| Compound | Symmetry | System | Method | Atomic magnetic moment of manganese [μ_B] |
|---|---|---|---|---|
| V2AlC | P63/mmc | Mn on V's site | RPBE on r2SCAN geometries | 2.00 |